Simulation summary

Formula, Theory, Spacing [Å]
Cu(111) bonded to Sr-terminated SrZrO3(101), r²SCAN+rVV10, 2.42
Nb(110) bonded to Zr-terminated CaZrO3(010), r²SCAN+rVV10, 2.10